Computed values

ωB97M-V/C-PCM//B3LYP-D4 run on oxidation of the Ga–Sb bond in the GaSb cluster model Ga(OH)₂(H₂O)-SbH₂ by H₂O₂ in aqueous solution, 3 further explicit waters, etchant at 1 mol/L, multistep oxidation (remark: this method missed its lab check; includes the metal's uptake of water; the metal may hold too few waters) finished: relative Gibbs energy of the pre-reactive complex (25 °C, separated reactants as zero) = -12.6 kJ/mol, G_rel of the Ga–O bond-forming, H-transfer transition state TS1 (25 °C, zero at separated reactants) = 58.2 kJ/mol, G_rel of the intermediate after coordination of a new non-water ligand to the metal and before bond cleavage (25 °C, reference: separated reactants) = -7.6 kJ/mol, free energy of the product complex with respect to the isolated reactants at 25 °C = -335.1 kJ/mol
PBE0-D3(BJ)/SMD//B3LYP-D4 run on aqueous cleavage of the Hf-N bond of Hf(NH2)3-NHHf(NH2)3 (a cluster model of a nitrogen-rich nitride of Hf) by F⁻, 3 further explicit waters, etchant at 1 mol/L, a path on which the metal first binds the new group (remark: this method missed its lab check; includes the metal's uptake of water; the metal may hold too few waters; forms with a further bridge, which can be much lower, were left out) finished: relative Gibbs energy of the pre-reactive complex (25 °C, separated reactants as zero) = -235.3 kJ/mol, Gibbs free energy change at 25 °C from the separated reactants to transition state 1 (Hf-F bond-forming step) = -208.2 kJ/mol, G_rel of the intermediate after coordination of a new non-water ligand to the metal and before bond cleavage (25 °C, reference: separated reactants) = -262.7 kJ/mol, ΔG of TS2 vs. separated reactants (Hf–N cleavage, 25 °C) = -229.4 kJ/mol, free energy of the product complex with respect to the isolated reactants at 25 °C = -266.1 kJ/mol
r2SCAN-D4/SMD//B3LYP-D4 run on aqueous cleavage of the Si-O bond of Si-OH at a corner of the cage Si4O6, whose other corners bear H (a cluster model of SiO2) by F⁻, 3 further explicit waters, etchant at 1 mol/L, associative path (remark: this method missed its lab check) finished: relative Gibbs energy of the pre-reactive complex (25 °C, separated reactants as zero) = 4.5 kJ/mol, Gibbs free energy change at 25 °C from the separated reactants to transition state 1 (Si-F bond-forming step) = 28.8 kJ/mol, ΔG(INT1, adduct) at 25 °C relative to separated reactants = -4.9 kJ/mol, ΔG_TS2 relative to the free reactants (Si-O bond forming, T = 25 °C) = 15.8 kJ/mol, relative free energy at 25 °C of the adduct formed as the second intermediate, with the sum of the isolated reactants set to zero = 7.5 kJ/mol, G(TS3, 3 H transfers) − ΣG(isolated reactants) at 25 °C = 27.0 kJ/mol
ωB97M-V/C-PCM//B3LYP-D4 run on Y–O bond cleavage in YCl₂(H₂O)-OY(OH)₂(H₂O) (a cluster model of Y₂O₃) by H₂O₂ in aqueous solution with the reagent's O–O bond left intact, 3 further explicit waters, etchant at 1 mol/L, a path on which the metal first binds the new group (remark: this method missed its lab check; includes the metal's uptake of water; the metal may hold too few waters; forms with a further bridge, which can be much lower, were left out) finished: relative Gibbs energy of the pre-reactive complex (25 °C, separated reactants as zero) = -115.6 kJ/mol, Gibbs free energy change at 25 °C from the separated reactants to transition state 1 (Y-O bond-forming step) = -71.5 kJ/mol, Gibbs free energy of the first intermediate (bond intact, new non-water ligand on the metal) relative to the separated reactants at 25 °C = -118.6 kJ/mol, ΔG of the second intermediate vs. separated reactants (bond intact, new ligand other than H2O on the metal, 25 °C) = -128.3 kJ/mol, G(TS3, 2 H transfers) − ΣG(isolated reactants) at 25 °C = -87.2 kJ/mol, relative Gibbs energy of IM3 (bond unbroken, new non-aqua ligand on the metal center, separated reactants = 0, 25 °C) = -90.8 kJ/mol